{"compound": "AlGaNiPd", "space_group": "P4mm, no. 99", "method": "PET-OMat-S (machine-learned potential)", "bulk modulus [GPa]": 144}
{"compound": "CdH4MgO4", "space_group": "C2/m, no. 12", "method": "PBE+D3(BJ)", "bulk modulus [GPa]": 54}
{"compound": "GaO3Y", "space_group": "R3c, no. 161", "method": "DFT (r2SCAN)", "bulk modulus [GPa]": 152}
{"compound": "CHfNW", "space_group": "P3m1, no. 156", "method": "DFT (PBEsol)", "bulk modulus [GPa]": 315}
{"compound": "Ni2Pd3PtSi3", "space_group": "Amm2, no. 38", "method": "DFT (PBEsol)", "bulk modulus [GPa]": 211}
{"compound": "Cd4Hg2Mg3S12Zn3", "space_group": "P31m, no. 157", "method": "PET-MAD-S 1.6 (machine-learned potential)", "bulk modulus [GPa]": 61}
{"compound": "L10 NiPd", "space_group": "P4/mmm, no. 123", "method": "DFT (PBEsol)", "bulk modulus [GPa]": 210}
{"compound": "Ge2Si3Sn", "space_group": "P3m1, no. 156", "method": "DFT (PBE)", "bulk modulus [GPa]": 65}
{"compound": "Mg2CdZnSO3", "space_group": "Pm", "method": "DFT (PBEsol)", "bulk modulus [GPa]": 99}
{"compound": "Ti2HfCN2", "space_group": "Imm2", "method": "SevenNet-0 (machine-learned potential)", "bulk modulus [GPa]": 264}
{"compound": "CuFe", "space_group": "P4/mmm, no. 123", "method": "DFT (PBEsol)", "bulk modulus [GPa]": 170}
{"compound": "GeO8Si2Sn", "space_group": "Cmm2, no. 35", "method": "DFT (PBEsol)", "bulk modulus [GPa]": 246}